Computed values

crystal & symmetry & theory & surface energy [J/m2] \\
\hline
(21-34) magnesium orthotellurate surface & R-3 & r²SCAN & 1.53 \\